{"formula": "hexagonal Zr5Sn3O", "sg": "#193", "case": "+6.75% [0001]/[1-100] shear strain", "xc": "DFT-PBEsol", "DOS within ~0.4 eV of E_F [states/eV per atom]": 0.527}
{"formula": "HfNbV2O8", "sg": "P2", "xc": "DFT-PBEsol", "DOS within ~0.4 eV of E_F [states/eV per atom]": 0.442, "spin polarisation near the Fermi level [%]": 95.20, "maximum local spin moment [μB]": 1.461}
{"formula": "MoAsI", "sg": "Pnma", "case": "+0.5% biaxial strain in the (001) plane", "xc": "optB88-vdW", "DOS within ~0.4 eV of E_F [states/eV per atom]": 0.605}
{"formula": "TaNb3Co8", "sg": "R3m", "case": "+1% biaxial strain in the (0001) plane", "xc": "DFT-PBE", "DOS within ~0.4 eV of E_F [states/eV per atom]": 1.575, "spin polarisation near the Fermi level [%]": -6.72, "maximum local spin moment [μB]": 0.339, "E(ε) − E(0) [meV per atom]": 3.211, "avg. in-plane stress (+ = tension) [GPa]": 4.325}
{"formula": "monoclinic ZrTa2IrCo8", "sg": "#8", "xc": "DFT (LDA)", "DOS within ~0.4 eV of E_F [states/eV per atom]": 1.200}
{"formula": "orthorhombic TlSbS3", "sg": "#62", "xc": "DFT-PBE", "DOS within ~0.4 eV of E_F [states/eV per atom]": 0.338}
{"formula": "MnFe2Ni9", "sg": "P-3m1", "case": "+0.75% biaxial strain in the (0001) plane", "xc": "DFT-PBEsol", "DOS within ~0.4 eV of E_F [states/eV per atom]": 0.845, "spin polarisation near the Fermi level [%]": -35.56, "maximum local spin moment [μB]": 3.194, "E(ε) − E(0) [meV per atom]": 1.730, "avg. in-plane stress (+ = tension) [GPa]": 3.317}
{"formula": "TaW3S7Se", "sg": "P3m1", "case": "+3% biaxial strain in the (0001) plane", "xc": "rev-vdW-DF2", "DOS within ~0.4 eV of E_F [states/eV per atom]": 0.184, "E(ε) − E(0) [meV per atom]": 28.12, "avg. in-plane stress (+ = tension) [GPa]": 7.561}
{"formula": "orthorhombic WPdSi", "sg": "#62", "xc": "RPBE", "DOS within ~0.4 eV of E_F [states/eV per atom]": 0.513}
{"formula": "tetragonal Bi3TiAl2O9", "sg": "#123", "case": "under 4 GPa", "xc": "DFT (LDA)", "DOS within ~0.4 eV of E_F [states/eV per atom]": 0.183}
{"formula": "Hf6C5", "sg": "C2/m", "case": "+2.4% biaxial strain in the (001) plane", "xc": "AM05", "DOS within ~0.4 eV of E_F [states/eV per atom]": 0.242}
{"formula": "W3TaS2Se6", "sg": "P3m1", "xc": "rSCAN", "DOS within ~0.4 eV of E_F [states/eV per atom]": 0.184}
{"formula": "HfTiVN3", "sg": "C2", "xc": "DFT-PBE", "DOS within ~0.4 eV of E_F [states/eV per atom]": 0.516, "spin polarisation near the Fermi level [%]": 15.60, "maximum local spin moment [μB]": 1.114}
{"formula": "monoclinic ordered TiSnS2.5Te1.5", "sg": "#6", "case": "+2.4% (001) biaxial strain", "xc": "PBE+D3(BJ)", "DOS within ~0.4 eV of E_F [states/eV per atom]": 0.400, "E(ε) − E(0) [meV per atom]": 9.006, "avg. in-plane stress (+ = tension) [GPa]": 2.432}
{"formula": "rhombohedral MgTi4O8", "sg": "#166", "case": "+1% (0001) biaxial strain", "xc": "DFT (LDA)", "DOS within ~0.4 eV of E_F [states/eV per atom]": 0.334, "E(ε) − E(0) [meV per atom]": 2.221, "avg. in-plane stress (+ = tension) [GPa]": 3.391}
{"formula": "monoclinic ordered Al2.5In1.5PNSb2", "sg": "#8", "xc": "DFT-PBE", "DOS within ~0.4 eV of E_F [states/eV per atom]": 0.228}